First-principles data

formula & system & functional & remark & non-dissociative adsorption energy (negative if bound) [eV] \\
\hline
clean W(110) surface & isopropoxodimethylaluminium adsorbed on a full inhibitor layer of acetylacetone (enol) (bound by Hacac → C5H7O2* + ½ H2; 2.7 per nm²), cell footprint 1.48 nm² & optB88-vdW//r²SCAN+rVV10 & not checked against measurements & -0.70 \\
amorphous SiO2 with 4.1 OH per nm² & tricarbonyl(2,3-dimethylbutadiene)ruthenium adsorbed on a full inhibitor layer of bis(dimethylamino)dimethylsilane (bound by SiMe2(NMe2)2 + H* → SiC4H12N* + C2H7N; 2.1 per nm²), 1.45 nm² cell & HSE06-D3(BJ)//r²SCAN+rVV10 & not checked against measurements; one patch of a glass that a learned potential made; the slab has a lower form & -0.77 \\
amorphous Al2O3 with 7.2 OH per nm² & H2 adsorbed on a full inhibitor layer of pyrrole (bound by pyrrole + OH* → C4H4N* + H2O; 2.7 per nm²), 1.11 nm² cell & HSE06-D3(BJ)//r²SCAN+rVV10 & r2SCAN+rVV10 missed its lab check on layers' densities and losses; one patch of a glass that a learned potential made; the slab has a lower form & -0.13 \\
a-HfO2 with a surface OH coverage of 6.7 per nm² & tetrakis(ethylmethylamido)hafnium adsorbed on a full inhibitor layer of bis(dimethylamino)dimethylsilane (bound by SiMe2(NMe2)2 + H* → SiC4H12N* + C2H7N; 1.7 per nm²), cell footprint 1.19 nm² & HSE06-D3(BJ)//r²SCAN+rVV10 & not checked against measurements; one patch of a glass that a learned potential made & -1.14 \\
amorphous Si3N4 surface with 4.3 NH2 nm⁻² and 4.3 NH nm⁻² & tetraisopropoxohafnium adsorbed on a full inhibitor layer of acetic acid (bound by AcOH + NH2* → C2H3O2* + NH3; 4.3 per nm²), cell footprint 1.16 nm² & r²SCAN+rVV10 & not checked against measurements; crowded by its periodic images; one patch of a glass that a learned potential made; the slab has a lower form & -1.13 \\
clean TiN (100) facet & MoO2Cl2 adsorbed on a full inhibitor layer of pivalic acid (bound by tBuCOOH → C5H9O2* + ½ H2; 3.9 per nm²), cell footprint 1.78 nm² & rev-vdW-DF2//r²SCAN+rVV10 & not checked against measurements; the adsorbed precursor is ionized, so this holds only at about one per cell; the reference layer relaxed to a lower form & -0.53 \\
clean Ru(0001) surface & tetrakis(dimethylamido)hafnium adsorbed on a full inhibitor layer of isopropanol (bound by iPrOH → C3H7O* + ½ H2; 3.8 per nm²), cell footprint 1.57 nm² & optB88-vdW//r²SCAN+rVV10 & not checked against measurements & -0.78 \\
clean Mo(110) surface & bis(ethylcyclopentadienyl)ruthenium adsorbed on a full inhibitor layer of butanethiol (bound by BuSH → C4H9S* + ½ H2; 5.9 per nm²), less one molecule per cell,, cell footprint 1.54 nm² & rev-vdW-DF2//r²SCAN+rVV10 & not checked against measurements & -0.62 \\
bare Cu(111) & butylsilane adsorbed, 0.88 nm² cell & RPBE//r²SCAN+rVV10 & not checked against measurements & 0.77 \\
bare NiSi(010) slab cut from the Pnma cell with b as its shortest edge & MoCl5 adsorbed on a full inhibitor layer of aniline (bound by aniline → C6H6N* + H*; 2.7 per nm²), less one molecule per cell,, cell footprint 1.13 nm² & r²SCAN+rVV10 & not checked against measurements; includes a rearrangement of the surface; the slab has a lower form & -3.46 \\
clean Pt(111) surface & tetrakis(dimethylamido)hafnium adsorbed on a full inhibitor layer of acetylacetone (enol) (bound by Hacac → C5H7O2* + ½ H2; 2.4 per nm²), less one molecule per cell,, cell footprint 1.67 nm² & rev-vdW-DF2//r²SCAN+rVV10 & not checked against measurements & -1.04 \\